First-principles data

CoNi3Pd2 [P3m1]
functional: LAK
theoretical band gap: 0.00 eV

SrGaInS4 [P4/nbm]
functional: HSE06
theoretical smallest direct gap: 3.743 eV

CuAuSn [F-43m]
functional: HSE06
volume: 20.3 Å³ per atom

Co1 La1 [#63]
functional: PBEsol
magnetic moment: 0.24 μB per atom